Simulation summary

r2SCAN+rVV10 predicts that the band of the symmetric N-H stretch of NH2 bonded to Si (4 modes per cell) at the reacting site before the step N-H* + MoO2Cl2 → N-MoO2Cl* + HCl on Si(100)-(2×1):H,NH$_2$ (one of each per dimer, NH$_2$ at the same end of every dimer in a row) (1.2 nm² cell) has an avg. bond length (stretching bonds) of 1.014 Å and a Cartesian IFC between the bonded atoms in the bond direction of 41.3 eV/Å².

rev-vdW-DF2 predicts that the band of the symmetric C-H stretch of CH3 bonded to N (3 modes per cell) at the reacting site after the step O-H* + Hf(NEtMe)4 → O-Hf(NEtMe)3* + HNEtMe on α-cristobalite SiO$_2$(101) with a single-silanol density of 4.9 nm⁻² (1.6 nm² cell) (remark: the product may have lower forms) has an avg. bond length (stretching bonds) of 1.110 Å.

PBEsol predicts that the band of the symmetric C-H stretch of CH2 bonded to C and Si (one mode per cell) at the reacting site after the step N-H* + Si(nPr)Cl3 → N-Si(nPr)Cl2* + HCl on β-Si$_3$N$_4$(0001) with 6.0 NH$_2$/nm² and 6.0 NH/nm² (1.5 nm² cell) (remark: the product may have lower forms) has an avg. bond length (stretching bonds) of 1.109 Å.